ωB97M-V//r2SCAN+rVV10 run on octafluorocyclobutane adsorbed on aminated monoclinic HfO2(001), with 3.8 bridging NH2 and 3.8 bridging OH per nm², not dissociated, surface concentration 0.95E14 cm-2 (remark: not checked against measurements; the surface is metastable, as it has a lower form) finished: adsorption energy (negative if bound) = -0.51 eV
PBEsol ΔSCF on r2SCAN+rVV10 geometries run on O(2×1)/Mo(110) with threefold-hollow adsorption at θ_O = 0.5, C atom (in C4H10N; bonded to 3 H and C; C-C 1.52 Å) of reacted Hf(NEt2)4 (split into C12H30HfN3 (on O) and C4H10N (on Mo)), adsorption density 0.55 nm⁻² (remark: not checked against measurements; other products may be lower) finished: core-level C 1s binding-energy shift (relative to C bonded to 3 H and C in gaseous Hf(NEt2)4, after adding the adsorbate-free surface's work function) = -0.24 eV
DFT-HSE06 run on monoclinic zirconia (space group P2₁/c), oxygen-site selenium, q = +3, S = 1/2, 3-fold coordinated O site with a mean Zr–O distance of 2.09 Å, approximate C1 symmetry (remark: this charge is never the stable one) finished: net spin on all the O atoms = 0.46 electrons, net spin on all the Se atoms = 0.48 electrons, net spin on all the Zr atoms = 0.06 electrons
r2SCAN+rVV10//rev-vdW-DF2 run on dissociation of adsorbed H₂ into 2 H adatoms on Ru(0001) with C₂H₅ preadsorbed at 5.9 nm⁻², slab cell with a surface area of 1.02 nm² (remark: the same calculation in rev-vdW-DF2 missed its lab check on clean surfaces' barriers; any barrier to entering the layer is left out; no saddle, as the path falls straight to the products; the top lies below the separated reactants or products) finished: energy of the proposed path's top relative to the gas-phase reactant = -0.25 eV
rev-vdW-DF2 run on reaction Ni(EtCp)2* → Ni(EtCp)* + (EtCp)* on Ni/Si-terminated NiSi(111) precovered with 2.6 N(CH3)2 per nm², slab cell with a surface area of 1.54 nm² (remark: this method missed its lab check on clean surfaces' barriers; a lower path may have been missed; any barrier to entering the layer is left out; only an estimate, as no saddle converged) finished: energy of the transition state relative to the gas-phase reactant = -0.16 eV
ωB97X-D3(BJ) run on the product complex of the gas-phase protolysis Ru(CH3)Cp(CO)2 + CH3OH → Ru(CH3O)(CH3)(CO)2 + CpH, singlet finished: entropy at 298 K and 1 bar relative to the separated reactants = -147.7 J/(mol K), total Hirshfeld charge on the first reactant's atoms = 0.20 e
transition-state theory on rev-vdW-DF2//r2SCAN+rVV10 run on clean (110) surface of GaAs, reaction AsH3(g) → AsH2* + H* (dissociative adsorption; AsH2 goes to the Al atom and H to the As atom) at two bonded surface atoms (bare Al and bare As), in-plane supercell area 1.35 nm² (remark: r2SCAN+rVV10 missed its lab check on barriers; a higher saddle may lie on the way) finished: log10 of the rate of crossing the barrier in s⁻¹ (from the gas at 1 Torr, per free site, 400 °C) = 0.2, log10 of the rate of crossing the barrier in s⁻¹ (from the gas at 1 Torr, per free site, 550 °C) = 0.7, log10 of the rate of crossing the barrier in s⁻¹ (from the gas at 1 Torr, per free site, 700 °C) = 1.1, log10 of the rate constant of crossing the barrier in s⁻¹ (from the adsorbed state, 400 °C) = 6.1, log10 of the rate constant of crossing the barrier in s⁻¹ (from the adsorbed state, 550 °C) = 7.4, log10 of the rate constant of crossing the barrier in s⁻¹ (from the adsorbed state, 700 °C) = 8.2
DFT-HSE06 run on O_i defect in amorphous In-Zn oxide, cation ratio In:Zn = 2:1, mean over 3 sites with 3 In + 1 Zn around the defect's anion (remark: a learned potential made the glass; not checked against measurements; it may sooner change its charge at most sites; a lower hop is often missed) finished: lowest single-hop barrier (charge -2, the spare oxide ion moves on) = 0.81 eV
DFT-PBEsol run on α-cristobalite SiO2(101) with 4.9 single silanols per nm², band of the Si-O stretch of O bonded to Ru and Si (mixed with the Si-O stretch of OH bonded to Si; one mode per cell) at the reacting site after the step O-Ru(C5H5)* + HCOOH → O-Ru(O2CH)* + CpH (earlier: RuCp2 binds at O-H and loses Cp as CpH), 1.6 nm² cell (remark: not checked against measurements; the product may have lower forms) finished: infrared intensity (per cell, field normal to the surface) = 300 km/mol
DFT-HSE06 run on (V_N + H) near the interface of polar-oriented GaN with overlying Si₃N₄, d = 3.9 Å into GaN, interface 1: Ga-polar GaN(0001)/Si₃N₄ (remark: one site in one model) finished: net spin moment (charge state +1) = 1 μB, length of the H atom's shortest bond, to Ga (charge state +1) = 1.683 Å, intrinsic atomic orbital (IAO) charge of the H atom (charge state +1) = -0.14 e, largest Hirshfeld spin of one atom, on Ga (charge state +1) = 0.23 μB
r2SCAN-D4/SMD//B3LYP-D4 run on breaking of the silicon-oxygen (Si-O) bond of Si(CH₂CH₂CF₃)(OH)₂-OSiH₃, a cluster model of a low-k film or a silane monolayer, by H₃PO₄ in water, extra explicit H2O: 3, etchant: 1 M, path: second alternative to the lowest found, mechanism: associative (remark: this method missed its lab check) finished: Gibbs energy barrier at 25 °C (largest rise from the reactants or any minimum reached first) = 81.8 kJ/mol
r2SCAN+rVV10 run on fivefold site of ScF₃(100), ligand transfer F* + BCl3 → Cl* + BFCl2, which hands Cl to a top Sc atom (originally bonded to 5 F; already with 2 Cl in place of as many F), 1.62 nm² slab cell (remark: other bonds change too; the saddle covers only a later part of the step) finished: zero-point correction to the activation barrier (from the adsorbed state) = -0.01 eV, zero-point correction to the transition-state energy (relative to the separated reactants) = 0.03 eV